First-principles data

formula & symmetry & functional & result \\
\hline
Al$_2$La$_4$O$_9$ & P2$_1$/c, No. 14 & DFT-HSE06 & calculated smallest direct gap 5.77 eV; ρ$_{calc}$ 5.30 g/cm^3; formation energy with respect to competing phases -7 meV atom⁻¹ \\
BiSc$_7$Se$_{12}$ & C2/m, No. 12 & DFT-r2SCAN & formation energy from the elements -1.76 eV per atom \\
CuGaS$_4$Zn$_2$ & I-4, No. 82 & DFT-r2SCAN & ρ$_{calc}$ 4.27 g/cm^3; formation energy with respect to competing phases 5 meV atom⁻¹; cohesive energy (E$_{coh}$) 3.51 eV per atom \\
Ba3SnS & Pnma & r2SCAN+rVV10 & formation energy from the elements -1.41 eV per atom \\